We ran RPBE ΔSCF on r2SCAN+rVV10 geometries on a surface Pt atom (bonded to 9 Pt, and to Ga of the adsorbate; 0.1 Å above the adsorbate-free surface's top heavy atom; one of 3 alike) beside reacted GaMe3 (split into CH3Ga (on Pt) and 2 × CH3 (on Pt)) on adsorbate-free Pt (111) facet (surface coverage 0.94 nm⁻²) (remark: its lab check passed, but had no case like this; other products may be lower) and found that its Pt 4f7/2 binding energy (referenced to the Fermi level, calibrated to one measured line) is 71.03 eV and its Pt 4f7/2 binding energy shift relative to the substrate peak is -0.03 eV.